formula  symmetry  system  method  remark  result
monoclinic zirconium dioxide  P2_1/c, No. 14  Vac_{O}, charge +2, on the O site with 3 Zr at 2.05 to 2.16 Å, atom: Zr with 6 O at 2.04 to 2.22 Å, 2.3 Å from the defect  PBEsol ΔSCF on r²SCAN geometries  such values missed their lab check, which had only other elements  Zr 3d core-electron binding energy shift (ΔCEBE) relative to the pristine lattice 0.48 eV
an intermediate of the gas-phase oxidative addition Co(CO)2(NO) + Si2H6 → Co(SiH3)2(CO)2(NO)  -  singlet, with both the old and the new bonds  ωB97M-V//ωB97X-D3(BJ)  not checked against measurements; spin-contaminated  relative enthalpy at 298 K (vs. separated reactants) -48.5 kJ mol⁻¹
low-density amorphous InGaZnO4 (5.53 g/cm³)  -  O atom (bonded to 1 In, 1 Ga and 1 Zn at 1.83 to 2.12 Å), quenched sample no. 8, free of defects  HSE06 on r²SCAN geometries  such values missed their lab check; a learned potential made the glass  C_Q(¹⁷O) 5.91 MHz
interstitial H at the coincidence interface of C54 TiSi2(001) with Ta-terminated WC-type TaN(0001)  -  one solute atom per 1.38 nm², matched at 7:19 surface cells, rotated by 4.2°, TaN strained by -1.2% and -1.8%, with a the shortest axis and c the longest  RPBE  the same calculation in r2SCAN missed its lab check; an idealized interface, with no sites tried inside the TaN; the conductor would break within itself first  change in ideal work of separation per segregant atom, Rice-Wang thermodynamic model, segregant on the TaN fracture surface (negative if embrittling) -1.20 eV
two-atom system of uncharged Co and Sb in free space  -  CM-frame energies, classical scattering off the repulsive wall of the lowest electronic state found  scalar-relativistic ωB97M-V  not checked against measurements  momentum transfer cross-section σmt at a collision energy of 100 eV 4.39 Å²; momentum transfer cross-section σmt at a collision energy of 300 eV 2.79 Å²; momentum transfer cross-section σmt at a collision energy of 1000 eV 1.49 Å²; momentum transfer cross-section σmt at a collision energy of 3000 eV 0.795 Å²
unsupported (112) nanosheet comprising 8 cationic layers of t-HfO2 (P42/nmc)  -  planes indexed in a 3.6 × 3.6 × 5.2 Å lattice, strained by +1.5% along both in-plane axes, bare surfaces  r²SCAN+rVV10  not checked against measurements; it may have no barrier to the lower form; only metastable  average cation Bader charge in cation layer 1 (counted from the surface with the higher vacuum level) 2.57 e; average cation Bader charge in cation layer 2 (counted from the surface with the higher vacuum level) 2.62 e; average cation Bader charge in cation layer 3 (counted from the surface with the higher vacuum level) 2.68 e; average cation Bader charge in cation layer 4 (counted from the surface with the higher vacuum level) 2.67 e; average cation Bader charge in cation layer 5 (counted from the surface with the higher vacuum level) 2.65 e; average cation Bader charge in cation layer 6 (counted from the surface with the higher vacuum level) 2.65 e
HBr-treated ZnO(10-10) (wurtzite, bare before treatment, 8.9 molecules adsorbed per nm²)  -  1.34 nm² supercell  HSE06//r²SCAN+rVV10  a rebuilt layer, which a real surface needn't reach  change in the vacuum level from the unmodified surface, with potentials aligned deep in the slab 1.50 eV
p(2×2)-O/Ir(111) (0.25 ML, fcc hollow)  -  surface Ir atom (bonded to 9 Ir, and to Cl of the adsorbate; 1.2 Å below the adsorbate-free surface's top heavy atom) beside reacted HCl (split into Cl (on Ir) and H (on Ir)), adsorbate coverage of 0.98 per nm²  r²SCAN+rVV10  other products may be lower  smallest bonded Ir–Ir distance 2.71 Å; longest Ir–Ir bond 2.74 Å; d(Ir–Cl_ads) 2.29 Å